First-principles data

We ran RPBE//rev-vdW-DF2 on the reaction HfCpNCl2* → HfNCl2* + (Cp)* on Hf/N-terminated HfN(100) (remark: the saddle is mainly another motion than the bond's breaking) and found that its forward barrier E_a,fwd, referenced to the adsorbed reactant is 1.57 eV.

We ran optB88-vdW//rev-vdW-DF2 on the reaction Rh(CH2CHCH2)(CO)2* → Rh(CH2CHCH)(CO)2* + H* on Rh(211) precovered with 7.5 O per nm² (1.07 nm² cell) (remark: the same calculation in rev-vdW-DF2 missed its lab check on clean surfaces' barriers; the layer rearranges into a higher form than its reference, and a lower one may exist) and found that its forward barrier E_a,fwd, referenced to the adsorbed reactant is 0.63 eV and its transition-state level on the energy profile, with the gas-phase reactant as zero is -1.67 eV.

We ran rev-vdW-DF2 on the reaction TiI4* → TiI3* + I* on Al-terminated γ-TiAl(110) precovered with 17.5 Al per nm² (A = 1.37 nm²) (remark: this method missed its lab check on clean surfaces' barriers; an adsorbed state may be short-lived; it may split as it lands; DFT didn't follow the whole path) and found that its forward barrier E_a,fwd, referenced to the adsorbed reactant is 0.03 eV.

We ran RPBE//rev-vdW-DF2 on the reaction NiCp(NO)* → Ni(NO)* + (Cp)* on Si-terminated NiSi2(111) precovered with 15.6 Si per nm² (A = 1.15 nm²) (remark: the surface itself rearranges; only an estimate, as no saddle converged) and found that its forward barrier E_a,fwd, referenced to the adsorbed reactant is 1.15 eV and its transition-state level on the energy profile, with the gas-phase reactant as zero is 1.10 eV.

We ran optB88-vdW//rev-vdW-DF2 on C2H6* → 2 CH3* on W(110) (remark: the same calculation in rev-vdW-DF2 missed its lab check; only an estimate, as no saddle converged) and found that its forward barrier E_a,fwd, referenced to the adsorbed reactant is 1.54 eV and its transition-state level on the energy profile, with the gas-phase reactant as zero is 1.25 eV.

When the reaction H2* → 2 H* on Mo(110) precovered with 3.6 PF3 per nm² (1.12 nm² cell) is calculated with optB88-vdW//rev-vdW-DF2 (remark: the same calculation in rev-vdW-DF2 missed its lab check on clean surfaces' barriers; it may split as it lands), the forward barrier E_a,fwd, referenced to the adsorbed reactant is 0.18 eV.

We ran rev-vdW-DF2 on CHNH2(a) → NH2(a) + CH(a) at the Al-terminated Ni2Al3(10-11) surface (remark: this method missed its lab check) and found that its forward barrier E_a,fwd, referenced to the adsorbed reactant is 0.85 eV.

When SiH3Cl* dissociation to SiH2Cl* and H* on the Ni/Si-terminated NiSi(111) surface at a preadsorbed Ni coverage of 7.8 nm⁻² (A = 1.16 nm²) is calculated with optB88-vdW//rev-vdW-DF2 (remark: the same calculation in rev-vdW-DF2 missed its lab check on clean surfaces' barriers; an adsorbed state may be short-lived; it may split as it lands; the saddle is mainly another motion than the bond's breaking), the forward barrier E_a,fwd, referenced to the adsorbed reactant is 0.00 eV.

We ran optB88-vdW//rev-vdW-DF2 on the elementary step N2O* → N2* + O* on PF3-covered Ru(0001) with 2.9 preadsorbed PF3 per nm² (A = 1.02 nm²) (remark: the same calculation in rev-vdW-DF2 missed its lab check on clean surfaces' barriers) and found that its forward barrier E_a,fwd, referenced to the adsorbed reactant is 0.11 eV, its reverse activation barrier from the separately adsorbed products is 3.10 eV, its transition-state level on the energy profile, with the gas-phase reactant as zero is -1.06 eV and its ΔE_a,app (covered − clean), with gas-phase reference states is 0.11 eV.

When the decomposition of surface-bound POF3 to surface-bound PF2O and fluorine adatom on Pt(111) is calculated with rev-vdW-DF2 (remark: this method missed its lab check; the saddle is mainly another motion than the bond's breaking), the forward barrier E_a,fwd, referenced to the adsorbed reactant is 0.69 eV and the transition-state level on the energy profile, with the gas-phase reactant as zero is 0.39 eV.

When the reaction Ir(MeCp)(cod)* → Ir(cod)* + (MeCp)* on Ir(211) precovered with 5.5 H per nm² (1.82 nm² cell, cod: 1,5-cyclooctadiene) is calculated with RPBE//rev-vdW-DF2 (remark: an adsorbate's ring lies on the surface, and has nearly left its metal; the reactant is unbound in this method, so this means little), the forward barrier E_a,fwd, referenced to the adsorbed reactant is 0.05 eV.

We ran RPBE//rev-vdW-DF2 on the reaction Al(iPr-amd)(C2H5)* → Al(C2H5)* + iPr-amd* on Al-terminated NiAl(100) (iPr-amd: N,N'-diisopropylacetamidinate) (remark: DFT didn't follow the whole path) and found that its forward barrier E_a,fwd, referenced to the adsorbed reactant is 0.80 eV.

We ran optB88-vdW//rev-vdW-DF2 on CH3I* → CH3* + I* on the Si/Ti-terminated C54-TiSi2(131) surface (lattice parameters a < b < c) (remark: the same calculation in rev-vdW-DF2 missed its lab check) and found that its forward barrier E_a,fwd, referenced to the adsorbed reactant is 0.39 eV and its transition-state level on the energy profile, with the gas-phase reactant as zero is -0.74 eV.

When the reaction SiH2Cl2* → SiHCl2* + H* on Si-terminated Mo3Si(110) precovered with 7.4 Br per nm² (1.35 nm² cell) is calculated with RPBE//rev-vdW-DF2 (remark: the saddle has no imaginary mode on a rigid slab; the layer rearranges into a higher form than its reference, and a lower one may exist; the reactant is unbound in this method, so this means little), the forward barrier E_a,fwd, referenced to the adsorbed reactant is 2.10 eV.

We ran optB88-vdW//rev-vdW-DF2 on the reaction SiCl4* → SiCl3* + Cl* on Ni-terminated δ-Ni2Si(100) (axes b < a < c) precovered with 3.8 SiCl per nm² (1.05 nm² cell) (remark: the same calculation in rev-vdW-DF2 missed its lab check on clean surfaces' barriers; the saddle is mainly another motion than the bond's breaking) and found that its forward barrier E_a,fwd, referenced to the adsorbed reactant is 0.51 eV and its reverse activation barrier from the separately adsorbed products is 1.46 eV.

When the reaction RuCp2* → Ru(Cp)* + (Cp)* on Al-terminated RuAl(100) precovered with 22.3 Ru per nm² (A = 1.61 nm²) is calculated with r2SCAN+rVV10//rev-vdW-DF2 (remark: the same calculation in rev-vdW-DF2 missed its lab check on clean surfaces' barriers; may include the slab's own magnetism; an adsorbate's ring lies on the surface, and has nearly left its metal; it may split as it lands; the program warned about an electronic state; the search may have missed a lower arrangement of the layer), the forward barrier E_a,fwd, referenced to the adsorbed reactant is 0.11 eV.